Simulation summary

Calculations on a neutral Na vacancy (site 2 of 2) in Na2InBiI6 (R3) (40-atom cell, from the pure elements) with r2SCAN+D3(BJ) yield a defect formation energy of 2.86 eV.
With LDA, we obtain for P substituting for As in a sheet of Ni5AsTe2 (1 in 4) an energy of substitution of -0.66 eV.
With PBEsol, we obtain for TiAuAl (110) (F-43m) (film 12.8 angstroms in thickness) a WF of 4.15 eV.
Calculations on RbCdInCl6 (11-20) (P312) (film 10.0 angstroms in thickness) with r²SCAN yield an E_vac − E_VBM of 7.67 eV.
Calculations on the (110) surface of La3Zn2Al (P4/mmm) (5.2 Å film) with HSE06 (remark: doubtful) yield a mean density of states in a window of roughly ±0.2 eV centred on E_F of 0.597 states/eV per atom.
With HISS, we obtain for CaRhSi (100) (P4/nmm) (film 4.1 angstroms in thickness) a mean density of states in a window of roughly ±0.2 eV centred on E_F of 0.759 states/eV per atom.
Calculations on ordered Cd0.25Zn0.75Se0.5Te0.5 (010) (Cm) (film 8.4 angstroms in thickness) with r²SCAN yield an E_vac − E_VBM of 5.81 eV.
Calculations on an isolated sheet of ordered InSbSe1.5Te1.5 (P1) (2L) with r2SCAN+D3(BJ) (remark: doubtful) yield a WF of 5.41 eV.
With PBEsol, we obtain for a neutral tin-on-rhodium antisite (site 1 of 3) in Sr2Rh4AgSn3 (P-4m2) (30-atom supercell) a mean density of states in a window of roughly ±0.4 eV centred on E_F of 0.542 states/eV per atom.
Calculations on a (101) film of Mg2Pt4Pd2B (about 9 Å thick ({111} on the underlying cubic axes), with Cd for the outermost Mg) with r²SCAN (remark: doubtful) yield a mean density of states in a window of roughly ±0.2 eV centred on E_F of 0.478 states/eV per atom.
With HSE06, we obtain for Ag2B2SSe3 (C2) a calculated widest gap in the density of states around E_F of 2.595 eV and a calculated electronic gap between occupied and empty levels of 2.595 eV.
With HSE06, we obtain for AgGaS2O8 (C2/m) a formation energy per atom of -1.46 eV per atom.
Calculations on SrPt3Al2 (P6/mmm) with HSE06 yield a mean density of states in a window of roughly ±0.4 eV centred on E_F of 0.225 states/eV per atom.
With PBEsol, we obtain for Ca3MgIn4 (110) (P4/mmm) (film 5.3 angstroms in thickness) (remark: doubtful: the cells may differ in a second way, such as a distortion that only some of them made, so their differences needn't come from the stated change) a surface energy of 0.63 J m-2.
Calculations on a neutral Ag vacancy (site 2 of 2) in Ag3CuI4 (I-42m) (32-atom cell) with SCAN yield a calculated widest gap in the density of states around E_F of 1.640 eV and a calculated electronic gap between occupied and empty levels of 0.000 eV.
Calculations on Hf3Zr2Ti2N7 (C2/m) with r2SCAN+SOC yield a volume of 11.2 Å^3/atom.
With PBEsol, we obtain for ordered Cd0.25Zn0.25Hg0.5Se0.75Te0.25 (Cm) a K_0 of 51 GPa.
Calculations on a neutral missing gold atom (site 2 of 3) in Ca2Au4Ga3Sn (P-4m2) (30-atom supercell) with r²SCAN yield a mean outward displacement of first-shell atoms from the defect site of -0.184 angstrom and a max. displacement of host atoms of 0.202 angstrom.
Calculations on a neutral missing lanthanum atom in LuLaO2 (R-3m) (28-atom supercell) with PBEsol yield a mean density of states in a window of roughly ±0.4 eV centred on E_F of 0.304 states/eV per atom.
Calculations on W2PdPt5 (C222) with SOGGA yield a formation energy per atom of -0.26 eV per atom.
With PBEsol, we obtain for Co11Pb4Si (Pm-3m) a formation energy per atom of 0.40 eV per atom.
Calculations on a neutral native iron interstitial in ordered LaFeGe0.5Si0.5 (P4mm) (24 atoms per supercell, pure elements as reference) with PET-OMat-S (machine-learned potential) yield a defect formation energy of 1.87 eV.
Calculations on cobalt incorporated on the silver sublattice in BaScAgS2Se (Cmcm) (1 of 6 replaced) with r²SCAN yield a lattice constant a of 4.028 angstrom, a lattice parameter b of 13.91 angstrom, a cell length c of 10.20 angstrom, a mean dopant–neighbour distance over the 4 closest atoms of 2.344 angstrom and a ΔV_atom/V_atom of -0.936 %.
Calculations on germanium incorporated on the aluminum sublattice in Rh2PtAl (I-4m2) (1 of 8 replaced) with BEEF-vdW (remark: doubtful: it includes the strain energy of another functional's geometry) yield an energy of substitution of 1.31 eV.